First-principles data

| Crystal | System | Functional | Remark | log10 γ (reaction probability per gas-phase collision with the surface, no blocking by the layer, 300 °C) |
|---|---|---|---|---|
| elementary step (CH3)2NNH2* → N(CH3)2* + NH2* over Ru(0001) in the presence of 5.9 preadsorbed CH3 species per nm² | in-plane cell area 1.02 nm² | harmonic transition-state theory on r²SCAN+rVV10//rev-vdW-DF2 | the same calculation in rev-vdW-DF2 missed its lab check on clean surfaces' barriers; any barrier to entering the layer is left out; may be too fast, as any rise to the separated fragments isn't counted | -1.1 |